compound & case & theory & remark & incremental reaction energy per added molecule (3.63 → 4.15 nm⁻², negative if exothermic) [eV] & incremental reaction energy per added molecule (4.15 → 4.84 nm⁻², negative if exothermic) [eV] \\
\hline
pristine (111) facet of Al & ordered monolayer of the phosphonic acid C18H39O3P (R-PO(OH)2 → RPO3H* + ½ H2, R = octadecyl) & BEEF-vdW on rev-vdW-DF2 geometries & not checked against measurements; a thicker slab binds a little more weakly; a small difference, which magnifies errors & -1.4 & -3.0 \\